DFT-LDA run on CdMnTe2 [Cm] finished: electron effective mass m* = 0.15 m_0
DFT-LDA run on ordered GaP0.6As0.4 [C2], -1% (010) biaxial strain finished: electron effective mass m* = 0.07 m_0
DFT (PBEsol) run on O8PbZn7 [P3m1], +3% (0001) biaxial strain finished: electron effective mass m* = 0.56 m_0
rMGGAC run on Li8SnPbO8 [Amm2] finished: electron effective mass m* = 0.60 m_0
HSE06 hybrid DFT run on K2NiF4-type dicalcium germanate, -1.5% (001) biaxial strain finished: electron effective mass m* = 0.41 m_0
DFT (PBEsol) run on Lu2CN2O2 [P-3m1] finished: electron effective mass m* = 0.62 m_0
r²SCAN+D3(BJ) run on I6Li2Ti [P-31m] (remark: doubtful) finished: electron effective mass m* = 2.27 m_0
HSE06 hybrid DFT run on CuSe2Y [C2/m] (remark: doubtful) finished: electron effective mass m* = 0.79 m_0
HSE06 hybrid DFT run on TlIn4I5 [R-3m] (remark: doubtful) finished: electron effective mass m* = 0.29 m_0
r2SCAN meta-GGA run on CdCs2HSb [P2_1/m] finished: electron effective mass m* = 0.37 m_0
r2SCAN meta-GGA run on NaCl (common salt) [R3m] finished: electron effective mass m* = 0.49 m_0
HSE06 hybrid DFT run on Cu2NaS4V [P-42m], lattice parameters set to NaCu2VSe4 values finished: electron effective mass m* = 2.69 m_0
vdW-DF-C09 run on LiOTl [Pmmn] finished: electron effective mass m* = 0.44 m_0
r²SCAN+rVV10 run on C5H8Te3 [C2/c] finished: electron effective mass m* = 0.88 m_0
DFT (PBEsol) run on double perovskite Sr2AlTaO6 [Fm-3m] finished: electron effective mass m* = 0.76 m_0
DFT-LDA run on CClN [Imm2] finished: electron effective mass m* = 0.97 m_0
r2SCAN meta-GGA run on Rb2S4SeTe [P1], +2.4% axial strain along [001] at fixed cross-section finished: electron effective mass m* = 0.76 m_0
r2SCAN meta-GGA run on Mg2CdZn4O7 [R3m], -3% uniaxial strain along [0001] finished: electron effective mass m* = 0.24 m_0
r²SCAN+rVV10 run on C4H4Cl2HgN2O [P2_1/c], under an applied pressure of 6 GPa finished: electron effective mass m* = 1.43 m_0
r2SCAN meta-GGA run on melilite-type Ba2CdGe2O7, lattice parameters set to Ba2CuGe2O7 values finished: electron effective mass m* = 0.40 m_0
LAK run on HfRe2S3Se2Te [Cm] finished: electron effective mass m* = 1.19 m_0
rVV10 run on C6H4Br2O2S [Pc] (remark: doubtful) finished: electron effective mass m* = 0.93 m_0
v2-sregTM run on ordered Ti0.5Zr0.5O2 [C2/m], +3% axial strain along [001] at fixed cross-section (remark: doubtful) finished: electron effective mass m* = 3.02 m_0
rSCAN run on CdCoCsH6 [P312] (remark: doubtful) finished: electron effective mass m* = 1.26 m_0